Simulation summary

Formula & Space group & Case & Method & Remark & Result \\
\hline
Zn$_{3}$CuO$_{4}$ & Cm & - & DFT-PBEsol & - & near-Fermi-level density of states (DOS, window half-width ≈ 0.2 eV) 0.510 states/eV per atom \\
WZrSnTe$_{6}$ & P3m1 & - & DFT (LDA) & - & near-Fermi-level density of states (DOS, window half-width ≈ 0.2 eV) 0.542 states/eV per atom \\
NiRuCl$_{6}$ & - & two-dimensional crystal & LDA (VWN) & - & calculated band gap E$_{g}$ 0.41 eV \\
ZrTa2TiSi4 & Pmm2 & - & MACE-MPA-0 (machine-learned potential) & without LO-TO splitting & highest Γ-point phonon frequency 378 cm-1 \\
In$_{3}$Li & P6$_{3}$/mmc & - & DFT-r2SCAN & - & atomic volume 23.2 Å^3/atom \\
NiAlTa$_{2}$ & Pmm2 & at p = 8 GPa & DFT-PBE & - & N(E$_{F}$) 0.809 states/eV per atom; Fermi-surface average of v$_{F}$ 2.597 10⁵ m/s \\
In2CoNiBi2 & R3m & +1.5% uniaxial strain along [0001] & PET-OMat-S (machine-learned potential) & - & atomic volume 22.2 Å^3/atom \\
NbPtNi & Imm2 & on the lattice of VPtNi & DFT-PBEsol & - & near-Fermi-level density of states (DOS, window half-width ≈ 0.2 eV) 0.592 states/eV per atom; Fermi-surface average of v$_{F}$ 5.184 10⁵ m/s \\
MoWS$_{3}$Se & P3m1 & -1.5% uniaxial strain parallel to [1$\bar{1}$00] & PBE+D3(BJ) & - & reciprocal of the direction-averaged inverse hole effective mass 0.853 m_e; ΔE vs. the undeformed cell 2.913 meV per atom; σ (uniaxial, tension positive) -3.382 GPa \\
Sn3Ge5Se7Te & Pm & - & rev-vdW-DF2 & - & reciprocal of the direction-averaged inverse hole effective mass 0.358 m_e \\
Ag$_{3}$IBr$_{2}$ & P$\bar{3}$m1 & - & RPBE & without LO-TO splitting & highest Γ-point phonon frequency 106 cm-1 \\
AlGa$_{2}$SbN$_{2}$As$_{2}$ & P3m1 & - & WC & - & E$_{form}$ -0.20 eV/atom \\